| Crystal | Symmetry | System | Functional | Remark | net reaction energy per atom removed [eV] |
|---|---|---|---|---|---|
| α-AlF₃(011̄2) plus one AlF₃ unit | - | reaction Al* + 3 F* + 2 SiCl4(g) → AlFCl2(g) + 2 SiFCl3(g) at the added Al atom (originally bonded to 5 F), 1.92 nm² supercell | rev-vdW-DF2//r2SCAN+rVV10 | r2SCAN+rVV10 missed its lab check on which materials etch | 2.37 |
| pristine amorphous Al₂O₃ surface | - | reaction Al* + 3 CH3OH(g) → Al vacancy holding 3 H + Al(OCH3)3(g) at a top Al atom (originally bonded to 3 O), 1.11 nm² supercell | HSE06-D3(BJ)//r2SCAN+rVV10 | r2SCAN+rVV10 missed its lab check on which materials etch; one patch of a glass that a learned potential made | -0.99 |
| amorphous HfO₂ with 6.7 F/nm² | - | reaction Hf* + 4 F* + 3 CH3OH(g) → Hf vacancy + HfF(OCH3)3(g) + 3 HF(g) at a top Hf atom (originally bonded to 5 F and 1 O), 1.19 nm² supercell | HSE06-D3(BJ)//r2SCAN+rVV10 | r2SCAN+rVV10 missed its lab check on which materials etch; one patch of a glass that a learned potential made; the surface is metastable, as it has a lower form | 5.16 |
| bulk solid phase of HfF₄ | C2/c | etch reaction HfF4(s) + 3 CH3OH(g) → HfF(OCH3)3(g) + 3 HF(g) | rev-vdW-DF2//r2SCAN+rVV10 | only r2SCAN+rVV10 has a lab check's verdict | 3.21 |
| ZnF2(110) with one added ZnF2 unit | - | reaction Zn* + 2 F* + 2 CH4(g) → Zn(CH3)2(g) + 2 HF(g) at the added Zn atom (originally bonded to 5 F), 1.65 nm² cell | RPBE//r2SCAN+rVV10 | r2SCAN+rVV10 missed its lab check on which materials etch | 2.42 |
| glassy HfF₄ | - | reaction Hf* + 4 F* + C2H6(g) → Hf vacancy + HfF3(C2H5)(g) + HF(g) at a top Hf atom (originally bonded to 6 F), 1.39 nm² supercell | RPBE//r2SCAN+rVV10 | r2SCAN+rVV10 missed its lab check on which materials etch; one site of one small amorphous model | 3.02 |
| bulk solid phase of MgF₂ | P42/mnm | etch reaction MgF2(s) + Hhfac(g) → MgF(hfac)(g) + HF(g) | ωB97M-V//r2SCAN+rVV10 | only r2SCAN+rVV10 has a lab check's verdict | 3.27 |
| bulk solid phase of ScF₃ | Pm-3m | etch reaction ScF3(s) + 2 Hacac(g) → ScF(acac)2(g) + 2 HF(g) | r2SCAN+rVV10 | - | 2.56 |
| GaF₃ (011̄2) facet at its site of sixfold coordination | - | reaction Ga* + 3 F* + 3 HCl(g) → Ga vacancy + GaCl3(g) + 3 HF(g) at a top Ga atom (originally bonded to 6 F), 2.01 nm² supercell | r2SCAN+rVV10 | this method missed its lab check on which materials etch | 3.52 |
| fluorinated β-Ga2O3(010), with 11.6 F per nm² | - | reaction Ga* + 3 F* + HNMe2(g) → Ga vacancy + GaF2(NMe2)(g) + HF(g) at a top Ga atom (originally bonded to 3 F and 2 O), 1.37 nm² cell | ωB97M-V//r2SCAN+rVV10 | r2SCAN+rVV10 missed its lab check on which materials etch; the surface is metastable, as it has a lower form | 5.12 |
| fluorinated rutile SnO₂(110) surface with F coverage of 9.3 nm⁻² | - | reaction Sn* + 4 F* + 3 SiH4(g) → Sn vacancy + SnH3F(g) + 3 SiH3F(g) at a top Sn atom (originally bonded to 5 O and 1 F), 1.29 nm² supercell | HSE06-D3(BJ)//r2SCAN+rVV10 | r2SCAN+rVV10 missed its lab check on which materials etch; sensitive to the slab's thickness | 3.26 |
| F-covered monoclinic HfO₂(1̄11), 18.3 F atoms/nm² | - | reaction Hf* + 4 F* + 2 SiBr4(g) → Hf vacancy + HfF2Br2(g) + 2 SiFBr3(g) at a top Hf atom (originally bonded to already come out onto the surface, 6.3 Å from its site, and has 6 F), reconstructed surface, 1.31 nm² cell | rev-vdW-DF2//r2SCAN+rVV10 | r2SCAN+rVV10 missed its lab check on which materials etch; the surface has many rebuilt forms, and lower ones may exist; the surface is metastable, as it has a lower form | 1.72 |
| β-ZrF₄ (100) surface | - | reaction Zr* + 4 F* + Sn(acac)2(g) → Zr vacancy + ZrF3(acac)(g) + SnF(acac)(g) at a top Zr atom (originally bonded to 6 F), 1.54 nm² supercell | rev-vdW-DF2//r2SCAN+rVV10 | r2SCAN+rVV10 missed its lab check on which materials etch | 2.18 |
| (101̄4)-oriented NiCl₂ surface | - | reaction Ni* + 2 Cl* + 2 Hacac(g) → Ni vacancy + Ni(acac)2(g) + 2 HCl(g) at a top Ni atom (originally bonded to 5 Cl), 1.44 nm² supercell | HSE06-D3(BJ)//r2SCAN+rVV10 | r2SCAN+rVV10 missed its lab check on which materials etch; another spin state is close in energy | 3.00 |
| bulk LaF3 | P-3c1 | etch reaction LaF3(s) + 2 Hacac(g) → LaF(acac)2(g) + 2 HF(g) | RPBE//r2SCAN+rVV10 | only r2SCAN+rVV10 has a lab check's verdict | 2.15 |
| bulk solid phase of MgCl₂ | R-3m | etch reaction MgCl2(s) + 2 NH3(g) → Mg(NH2)2(g) + 2 HCl(g) | HSE06-D3(BJ)//r2SCAN+rVV10 | only r2SCAN+rVV10 has a lab check's verdict | 5.87 |